DFT results

compound, case, theory, remark, initial-state O 1s binding-energy shift (relative to its element's mean in the defect-free film) [eV], initial-state O 1s binding-energy shift (relative to the same atom without the defect) [eV]
low-density a-InGaZnO4 model with ρ = 5.24 g·cm⁻³, "O atom (neighbours Ga at 1.78 Å (which has 4 O), Ga at 1.88 Å (5 O), Zn at 2.01 Å (4 O); 2.55 Å from the defect) at an O vacancy holding one H (charge -1; as H on metal; the missing O was bonded to 1 Ga and 2 Zn; nearest metals Zn at 1.6 Å, Ga at 1.7 Å, Zn at 2.1 Å, Zn at 2.8 Å and Zn at 3.7 Å)", DFT (r2SCAN), "not checked against measurements; a learned potential made the glass; it may ionize in a larger cell; metals trap two of the electrons, and in HSE06 such forms are almost never as stable as charge +1; without the cell's charged background, about 0.2 eV higher per unit of positive charge; with the core hole its sign may differ", -1.15, -0.77
amorphous In-Ga-Zn oxide (In:Ga:Zn = 2:2:1), "O atom (bonded to 2 In and 1 Ga; 3.07 Å from the defect) at interstitial H (charge -1; as H on metal; nearest metals In at 1.8 Å, In at 1.9 Å, Ga at 2.7 Å, Ga at 3.2 Å and In at 3.4 Å)", DFT (r2SCAN), "not checked against measurements; a learned potential made the glass; usually not the lowest form at this charge; without the cell's charged background, about 0.2 eV higher per unit of positive charge; with the core hole its sign may differ", -0.48, -0.07
amorphous phase of In-Ga-Zn-O with 4:2:3 cation stoichiometry, "O atom (bonded to 2 In and 1 Ga; 2.96 Å from the defect) at an O vacancy holding one H (charge -1; as H on metal; the missing O was bonded to 1 In, 1 Ga and 1 Zn; nearest metals Zn at 1.8 Å, In at 1.8 Å, In at 2.8 Å, In at 2.9 Å and Ga at 3.1 Å)", DFT (r2SCAN), "not checked against measurements; a learned potential made the glass; metals trap two of the electrons, and in HSE06 such forms are almost never as stable as charge +1; without the cell's charged background, about 0.2 eV higher per unit of positive charge; with the core hole its sign may differ", 0.02, -0.04
amorphous In-Zn oxide (In:Zn = 2:1), "O atom (bonded to 2 In and 2 Zn; to 1 In and 2 Zn without the defect; 2.63 Å from the defect) at an O vacancy holding two H (charge 0; as two H on metals; the missing O was bonded to 4 In; nearest metals In at 2.1 Å, In at 2.2 Å, In at 2.7 Å, In at 3.0 Å and In at 3.5 Å)", DFT (r2SCAN), not checked against measurements; a learned potential made the glass; the structure isn't a minimum in HSE06; with the core hole its sign may differ, -0.11, 0.46